We ran GGA-PBEsol on monoclinic ordered W0.5Mo0.5PAs (Cm) ((100) in-plane biaxial strain of +2%) and found that its calculated energy band gap is 0.00 eV.
When tetragonal GeTiO3 (P4mm) is calculated with GW (G0W0@LDA), the calculated energy band gap is 3.28 eV.
We ran GLLB-SC on an isolated sheet of GeSb2S2Te2 and found that its calculated energy band gap is 0.55 eV.
When an isolated sheet of GeBi2Te4 (+1% uniaxial strain along the shortest lattice vector) is calculated with PBE0@PBE, the calculated energy band gap is 1.28 eV.